First-principles data

OFR2 predicts that orthorhombic AsBa2F2PRu2 (space group Imma) (remark: doubtful: it includes the strain energy of another functional's geometry) has a mixing enthalpy with respect to P4/nmm BaRuPF and P4/nmm BaRuAsF of -0.931 meV/atom.